| Formula | Symmetry | Case | Method | Remark | Result |
|---|---|---|---|---|---|
| clean Si(100)-p(2×2) buckled-dimer surface after addition of 0.8 HCl per nm² | - | recoil ejection of H from the surface, PKA: H with 1 H–Si bond to the surface, depth from topmost atom: 0.49 Å, E_PKA = 3.683 eV, direction: outward normal, cell: 1.18 nm², temperature: 0 K, one trajectory | r²SCAN molecular dynamics | - | hydrogen height increase Δh at 2.14 fs 0.53 Å; hydrogen height increase Δh at 4.97 fs 1.05 Å; hydrogen height increase Δh at 9.22 fs 1.56 Å; hydrogen height increase Δh at 15.28 fs 2.05 Å |
| wurtzite GaN | P63mc | Sc on Ga's site next to interstitial N, net spin 1 μB at charge 0 and 0 μB at charge -1 | r²SCAN + one-dimensional multiphonon theory with HSE06 coupling | other routes probably dominate; depends on where the coupling is taken; such values missed their lab check badly, and real capture can be far faster | hole-capture cross section of the -1 charge state at room temperature, direct multiphonon process 4.7e-17 cm² |
| clean Ge(100)-p(2×2) surface with asymmetric dimers | - | C atom (bonded to O and Co; one of 2 alike) of intact adsorbed CoCp(CO)2, surface coverage 0.78 nm⁻² | HSE06 ΔSCF on r²SCAN+rVV10 geometries | not checked against measurements; less sure, as electrons probably drifted into a level that the hole pulls down | core-level C 1s binding-energy shift (relative to C bonded to O and Co in gaseous CoCp(CO)2) -0.30 eV |
| HfSiO4 | I41/amd | Gd on Si's site | HSE06 | a charge may not be stable; not checked against measurements | 0–0 transition energy for electron capture starting from charge state 0 5.33 eV; reorganisation energy λ for electron capture by a centre of charge 0 1.64 eV; mean phonon energy of the q → q − 1 electron-capture transition with q = 0 89 meV; lower-bound Huang-Rhys factor for capture of an electron by the defect with charge 0 18.5; classical barrier height E_b for radiationless electron capture at defect charge 0 2.06 eV; free-to-bound emission peak (radiative electron capture, initial q = 0) 3.68 eV |
| gaseous SiMeCl3 | - | name: trichloro(methyl)silane | binary-encounter-Bethe (BEB) theory on G0W0 levels//ωB97X-D3(BJ) | not checked against measurements | electron energy at the ionization cross section maximum 69 eV |
| Ga-substituted m-phase ZrO2 (P21/c) with a Ga cation fraction of 12.5% and a compensating O-vacancy fraction of 3.12% | - | polar-phase (111) in-plane lattice, ε_∥ = 0%, this phase in its lowest-energy epitaxial orientation, single quasirandom Zr28Ga4O62 supercell | PBEsol | not checked against measurements; the monoclinic phase is strongly distorted | shortest pseudocubic lattice parameter 5.072 Å; b_pc (a_pc ≤ b_pc ≤ c_pc) 5.155 Å; longest edge of the pseudocubic cell 5.401 Å |
| Zr diffusion along the Σ13 (320)[001] symmetric tilt grain boundary in fcc Cu | - | - | r2SCAN | this method missed its lab check | segregation energy from the Cu lattice interior, most stable bulk site as reference (negative = stable segregation) -1.29 eV |
| pristine InP(110) | - | surface In atom (bonded to 3 P, and to As of the adsorbate; 0.5 Å below the adsorbate-free surface's top heavy atom) beside intact adsorbed AsH3, surface coverage 0.68 nm⁻² | r²SCAN on r²SCAN+rVV10 geometries | - | Q_Bader of In (ground state) 0.88 e; QTAIM charge of In in the presence of the core hole, including the hole's charge 1.01 e |
| Rh adatom on a pseudomorphic monolayer of Co on Rh(111) | - | - | r²SCAN+rVV10 | this method missed its lab check on metal adatoms; it's partly embedded in the top layer; the added element's arrangement is assumed | adatom binding energy relative to the free atom (negative = bound) -5.232 eV |
| hexacoordinate site on the (100) face of ScF3 | - | ligand transfer F* + Al(CH3)3 → CH3* + AlF(CH3)2, which hands CH3 to a top Sc atom (originally bonded to 6 F), lateral cell area of 1.62 nm² | r²SCAN+rVV10 | this method missed its lab check on barriers; a higher saddle may lie on the way; a lower path may exist | E_a from the adsorbed state 0.52 eV; ΔE_TS (relative to the separated reactants) -1.45 eV; reverse activation energy from the adsorbed products 0.52 eV; overall activation energy with desorption included, taken as the largest climb from any state to a later one 2.50 eV |
| Ce-doped antipolar orthorhombic Pbca HfO2 with 12.5% of the cation sites occupied by Ce | - | polar-phase (001) in-plane lattice, ε_∥ = -2%, this phase in its lowest-energy epitaxial orientation, single quasirandom Hf28Ce4O64 supercell | HSE06 on r²SCAN+rVV10 geometries | not checked against measurements | ΔE relative to the polar Pca2_1 film -40.4 meV per formula unit |
| bare Co(0001) | - | Cl atom (in Cl4W; bonded to W, and to 2 Co of the surface; Cl-W 2.40 Å, Cl-surface Co 2.53 to 2.61 Å) of reacted WCl6 (split into Cl4W (on Co) and 2 × Cl (on Co)), coverage 1.19 per nm² | PBEsol ΔSCF on r²SCAN+rVV10 geometries | not checked against measurements; other products may be lower | Cl 2p3/2 binding energy shift relative to Cl bonded to W in gas-phase WCl6 (work function of the adsorbate-free surface added) -1.67 eV |
| a shorted capacitor of wurtzite Al0.86B0.14N (0001) between Ta(111) electrodes | - | 8 cation planes thick, ordered alloy with zigzag chains of the rarer cation, bcc Ta strained to fit the film, single domain | LDA on r²SCAN+rVV10 geometries | the same calculation in r2SCAN+rVV10 missed its lab check; an electrode reconstructed; an interface reacted; includes any change in the interface's bonding | switching-induced shift of the electron injection barrier (P away from minus toward the electrode) 0.37 eV |
| the gas-phase abstraction B(CH3)3 + Cl → B(CH2)(CH3)2 + HCl | - | - | PW6B95-D3(BJ)//ωB97X-D3(BJ) | - | reaction enthalpy ΔH_r (298 K) -30.1 kJ/mol |
| AlGa3P4 | P-43m | substitutional Cu impurity at the Al site (Cu_Al), chemically ordered alloy | r²SCAN with HSE06 band edges | less sure for a partly filled d or f shell; may be too deep; a charge may not be stable; this method missed its lab check | donor level (+/0) above E_v 0.04 eV; donor level (+/0) below E_c 2.24 eV |
| amorphous In-Zn oxide (In:Zn = 1:3) | - | Zn atom (neighbours O at 1.95, 1.99 and 2.07 Å; H at 1.62 Å; nearest metal Zn at 2.74 Å; 1.62 Å from the defect) at an O vacancy with one H 3.2 Å away (charge -1; as H on metal; the missing O was bonded to 4 Zn; the metals nearest to the vacant site are Zn at 1.5 Å, Zn at 1.6 Å, Zn at 2.0 Å, Zn at 2.7 Å and Zn at 3.2 Å) | r²SCAN ΔSCF | not checked against measurements; a learned potential made the glass; it may ionize in a larger cell; metals trap two of the electrons, and in HSE06 such forms are almost never as stable as charge +1; without the cell's charged background, about 0.2 eV higher per unit of positive charge | Zn 2p XPS binding energy shift vs. the mean over Zn atoms in the defect-free film 0.19 eV |
| In-Ga-Zn oxide (amorphous, 10:1:1 metal atomic ratio) | - | O atom (neighbours In at 2.13 Å (which has 5 O), In at 2.14 Å (5 O), In at 2.29 Å (5 O), In at 2.29 Å (5 O); 2.79 Å from the defect) at an O vacancy (charge +2; the missing O was bonded to 3 In and 1 Zn; nearest metals In at 2.0 Å, Zn at 2.2 Å, In at 2.2 Å, In at 2.9 Å and Zn at 3.1 Å), spectral broadening 1 eV, measured ZnO peak used as the energy calibration standard | r²SCAN with a full core hole | not checked against measurements; a learned potential made the glass; includes a lasting rearrangement of the glass | peak absorption cross section at the oxygen K edge (1st peak out of 2) 1.18 Mb; peak absorption cross section at the oxygen K edge (2nd peak out of 2) 0.81 Mb |
| In-Ga-Zn oxide (amorphous, 1:2:1 metal atomic ratio) | - | O atom (bonded to 1 In and 2 Ga at 1.85 to 2.06 Å), defect-free quenched configuration #6 | r²SCAN with semicore states | such values missed their lab check; a learned potential made the glass | ¹⁷O quadrupolar coupling constant C_Q 5.86 MHz |
| AlH(CH3)2 adsorbed on Al-terminated γ-TiAl(110) precovered with 17.5 F per nm² | - | simulation cell of 1.37 nm² in the surface plane | rev-vdW-DF2 | the surface itself rearranges; an adsorbed state may be short-lived; it may split as it lands; the layer has a lower arrangement that the search missed; the search may have missed a lower arrangement of the layer; may include a further rebuilding of the surface | smallest bond length between H of the adsorbate and Al of the surface 1.65 Å; d(Al–C) in the adsorbate 1.95 Å; d(Al–H) in the adsorbate 1.80 Å |
| wurtzite GaN with Li on 4.17% of the cation sites and Hf on 8.33% of the cation sites | - | stress-free, one quasi-random Ga42Hf4Li2N48 cell, lowest unconstrained path found for polarization reversal in 48 formula units | r²SCAN+rVV10 | not checked against measurements | energy barrier to polarisation reversal, ΔE_b 96.2 meV per formula unit |
| orthorhombic antipolar polymorph of Hf0.5Zr0.5O2 with Pbca symmetry | - | polar-phase (011) in-plane lattice, ε_∥ = +2%, this phase in its lowest-energy epitaxial orientation, single quasirandom Hf16Zr16O64 supercell | r2SCAN | not checked against measurements | shortest pseudocubic lattice parameter 5.028 Å; b_pc (a_pc ≤ b_pc ≤ c_pc) 5.099 Å; longest edge of the pseudocubic cell 5.372 Å |
| hydroxyl-covered monoclinic HfO2(-111) with OH densities of 2.3 nm⁻² (terminal) and 2.3 nm⁻² (bridging) | - | surface O atom (bonded to H and Hf, and to Mo of the adsorbate; accepting an H bond from O; 0.1 Å above the adsorbate-free surface's top heavy atom) beside intact adsorbed Mo(NtBu)2(NMe2)2, surface coverage 0.57 nm⁻² | HSE06 ΔSCF on r²SCAN+rVV10 geometries | its lab check passed, but had no case like this | O 1s binding energy (referenced to the vacuum level of the adsorbate-free surface, calibrated to one measured line) 536.33 eV; O 1s binding energy shift relative to the substrate peak 1.14 eV |
| ZnF2(101) slab | - | reaction Zn* + F* + SiCl4(g) → ZnCl* + SiFCl3(g) at a top Zn atom (originally bonded to 5 F), lateral cell area of 1.32 nm² | rev-vdW-DF2//r²SCAN+rVV10 | not checked against measurements | reaction energy of the ligand's uptake -0.87 eV |
| wet etching of the Si-N bond of Si(NH2)2-NH in ring cluster Si(NH2)2NH(SiH2NH)3 (silicon nitride model) by water | - | +3 explicit H2O, pure H2O, associative | ωB97M-V/C-PCM//B3LYP-D4 | this method missed its lab check; the change with temperature is unreliable; ωB97M-V's Si-N barriers are far below those from measured etch rates | log10 of the reaction rate per bond in 1/s from the Eyring equation for pure water at 80 °C -1.6; log10 of the reaction rate per bond in 1/s from the Eyring equation for pure water at 160 °C -0.6 |